First-principles data

According to HSE06, gallium on the hafnium site near the interface of a-HfO2 on a-InGa3Zn2O8 (interface 1, depth 6.1 Å into a-HfO2, 7 oxygen neighbors) (remark: one site in one model; includes a wider rearrangement of the stack; involves a charge at which the stack's own anions bond to each other; this method missed its lab check) has a transition level above valence band of amorphous HfO2 (+1/-1) of 1.28 eV and a transition level below conduction band of amorphous HfO2 (+1/-1) of 4.27 eV.
At the HSE06 level, oxygen-vacancy–nitrogen complex near the interface of an amorphous HfO2 film on amorphous SiO2 (z = 1.5 Å into amorphous SiO2, with z = 0 at interface 1) (remark: one site in one model; this method missed its lab check) shows a transition level above valence band of amorphous HfO2 (+1/-1) of 1.84 eV.
According to HSE06, interstitial In near the interface of amorphous HfO2 on amorphous InGaZn4O7 (2.7 Å into the amorphous HfO2 from interface 1, bonded to 5 O at charge +3, bonded to 2 Hf + 3 O at charge +1) (remark: one site in one model; one charge is only metastable; not converged with the cell's size; this method missed its lab check) has a transition level above valence band of amorphous HfO2 (+3/+1) of 3.42 eV, a transition level below conduction band of amorphous HfO2 (+3/+1) of 2.14 eV, a transition level above valence band of amorphous InGaZn4O7 (+2/+1) of 2.61 eV, a transition level below conduction band of amorphous InGaZn4O7 (+2/+1) of -0.13 eV, a transition level above valence band of amorphous HfO2 (+2/+1) of 2.39 eV and a transition level below conduction band of amorphous HfO2 (+2/+1) of 3.16 eV.
According to HSE06, O_i near the a-HfO2/a-Al2O3 interface (interface 1, depth 5.5 Å into a-Al2O3, CN(Al) = 1 and CN(O) = 1 for charge +1, CN(Al) = 3 for charge -2) (remark: one site in one model; this method missed its lab check) has a transition level above valence band of amorphous HfO2 (+1/0) of 1.06 eV, a transition level below conduction band of amorphous HfO2 (+1/0) of 4.49 eV, a transition level above valence band of amorphous Al2O3 (+1/0) of 1.00 eV and a transition level below conduction band of amorphous Al2O3 (+1/0) of 4.44 eV.